Computed values

Q: What does r²SCAN give for Ge at the [-111] Σ13 (431) symmetric tilt grain boundary in bcc Mo (most stable site, one solute atom per 1.01 nm²)?
A: The nearest Mo neighbor distance of the Ge solute is 2.51 angstrom, the Bader charge on the Ge solute atom is -0.73 e and the volume of the Voronoi polyhedron around the Ge solute is 15.5 Å3.